Simulation summary

Calculations on the In_Ge defect in Y2GeMoO8 in I-4 (1 in 4) with mBEEF yield a net spin moment of the cell of 1 μB and a largest spin moment on one atom of 0.117 μB.
With HISS, we obtain for nickel molybdenum boride (NiMoB) in P4/nbm a density of states within about 0.4 eV of the Fermi level of 0.455 states/eV per atom.
Calculations on Bi3Sb3Se4S2Te3 in P1 with HSE06+D3 yield a volume of 29 Å³/atom.
With rVV10, we obtain for the Cd_Au defect in AuSb2S2 in P-1 (1 in 6) a substitution energy of 0.4 eV.
Calculations on the neutral v_Pd defect (10-fold site) in MgPd5Bi intermetallic in P4/mmm (28-atom cell) with r2SCAN meta-GGA yield a mean outward shift of the defect site's first shell of neighbours of -0.034 Å and a largest shift of a host atom of 0.063 Å.
With HSE06 hybrid DFT, we obtain for Fe substituting for Rh in RhAl3 in P42/mnm (1 in 8) a substitution energy of 2.9 eV.
With r2SCAN meta-GGA, we obtain for the neutral v_Cd defect (next to 2 S and 2 Te) in CdHgSTe in Pm (24-atom cell, from the pure elements) a formation energy of 2.9 eV.
Calculations on the Ga_B defect in nickel boride (NiB) in C2/c (1 in 16) with HSE06 hybrid DFT yield a density of states within about 0.4 eV of the Fermi level of 0.314 states/eV per atom.
With MACE-MPA-0 (machine-learned potential), we obtain for lanthanum copper oxide (La4CuO7) in C2/m a bulk modulus of 116 GPa.
Calculations on FeCo2Pt intermetallic in I-4m2 with GGA-PBEsol yield a bulk modulus of 232 GPa.
Calculations on the P_C defect in Ti2VCN2 in I4mm (1 in 5) with PBEsol+U yield a density of states within about 0.4 eV of the Fermi level of 0.502 states/eV per atom.
With GGA-PBEsol, we obtain for the Co_Ru defect in L12 NbRu3 in Pm-3m (4.17% Co) a density of states within about 0.4 eV of the Fermi level of 1.093 states/eV per atom.
Calculations on the I_Se defect (next to 2 Bi and 1 Sb) in BiSbSe2Te in P-1 (1 in 12) with HSE06+D3(BJ) yield a substitution energy of 0.3 eV.
Calculations on the (010) surface of Ca3Co4Ga2 in C2/m (4.1 Å film) with r2SCAN+SOC yield a magnetic moment of 0.7 μB/atom.
Calculations on the Co_Al defect in aluminum germanide (Al6Ge5) in R-3c (1 in 24) with r2SCAN meta-GGA yield a substitution energy of 1.6 eV.
With GGA-PBEsol, we obtain for the Cu_Mn defect (site 1 of 2) in YScMn2CSi2 in Cm (1 in 8) a substitution energy of 0.8 eV.